{"compound": "CaMg₅Y₄", "space_group": "No. 123", "system": "neutral Y-on-Mg antisite (site 2 of 3), 40-atom cell, from the pure elements", "method": "GGA-PBEsol", "defect formation enthalpy ΔHf [eV]": 0.84}
{"compound": "CaCu₂Zn₂", "space_group": "No. 139", "system": "neutral Zn-site vacancy (5-fold site), 30-atom cell, from the pure elements", "method": "vdW-DF2", "remark": "doubtful: it includes the strain energy of another functional's geometry", "defect formation enthalpy ΔHf [eV]": -0.10}
{"compound": "Hf₂RuAl₃", "space_group": "No. 166", "system": "neutral Al-on-Hf antisite, 24-atom cell, from the pure elements", "method": "GGA-PBEsol", "defect formation enthalpy ΔHf [eV]": 0.78}
{"compound": "In₄Al₂P₃As₃", "space_group": "No. 146", "system": "neutral As-site vacancy (site 1 of 3), 24-atom cell, from the pure elements", "method": "SOGGA", "remark": "doubtful", "defect formation enthalpy ΔHf [eV]": 1.73}
{"compound": "ordered In₀.₈₇₅Ga₀.₁₂₅Sb", "space_group": "No. 25", "system": "neutral Ga-on-Sb antisite (site 2 of 6), 32-atom cell, from the pure elements", "method": "GGA-PBEsol", "remark": "doubtful", "defect formation enthalpy ΔHf [eV]": 1.09}
{"compound": "KScIn2Br6", "space_group": "R3", "system": "neutral Br vacancy (site 1 of 2), 30-atom cell, from the pure elements", "method": "GGA-PBEsol", "defect formation enthalpy ΔHf [eV]": 3.22}
{"compound": "BaScP2O8", "space_group": "P-3m1", "system": "neutral Ba interstitial, 36-atom cell, from the pure elements", "method": "GGA-PBEsol", "defect formation enthalpy ΔHf [eV]": -8.33}
{"compound": "KPdH", "space_group": "Cmcm", "system": "neutral Pd vacancy, 36-atom cell, from the pure elements", "method": "MACE-MPA-0 (machine-learned potential)", "defect formation enthalpy ΔHf [eV]": 0.47}
{"compound": "NaBe4As3", "space_group": "R-3m", "system": "neutral As vacancy (8-fold site), 32-atom cell, from the pure elements", "method": "BEEF-vdW", "defect formation enthalpy ΔHf [eV]": 2.02}
{"compound": "La₆TaO₁₂", "space_group": "No. 148", "system": "neutral O-site vacancy (next to 4 La), 38-atom cell, from the pure elements", "method": "GGA-PBEsol", "defect formation enthalpy ΔHf [eV]": -0.11}
{"compound": "Ti₃Cr₂Si₃", "space_group": "No. 193", "system": "neutral Si-site vacancy, 32-atom cell, from the pure elements", "method": "GGA-PBEsol", "defect formation enthalpy ΔHf [eV]": 3.70}
{"compound": "YSc2Zn", "space_group": "P4mm", "system": "neutral Zn-on-Sc antisite (13-fold site), 32-atom cell, from the pure elements", "method": "HSE", "remark": "doubtful: it includes the strain energy of another functional's geometry", "defect formation enthalpy ΔHf [eV]": -0.14}